Calculated properties

We ran hybrid DFT (HSE06) on tetragonal MnAu<sub>2</sub> in I4/mmm, no. 139 and found that its DOS near E<sub>F</sub> (about ±0.4 eV) is 0.288 states/eV per atom, its spin polarization near the Fermi level is -18.91 % and its largest atomic spin magnetic moment is 4.438 μ_B. As measured, it has an ordered moment of 3 μB (CaC2 type, for Mn).

We ran DFT (r2SCAN) on orthorhombic LaAuAl in Imm2, no. 44 (using the LaZnAl cell parameters) and found that its DOS near E<sub>F</sub> (about ±0.4 eV) is 0.570 states/eV per atom, its direction-averaged ω<sub>p</sub> is 3.094 eV and its product of resistivity and electron mean free path, averaged over directions is 22.65 10⁻¹⁶ Ω m².

When cubic WAl in Pm-3m, no. 221 is calculated with hybrid DFT (HSE06), the DOS near E<sub>F</sub> (about ±0.4 eV) is 0.932 states/eV per atom.

We ran HSE12s+SOC on Cu2GeSTe2 in Cm and found that its DOS near E<sub>F</sub> (about ±0.4 eV) is 0.161 states/eV per atom.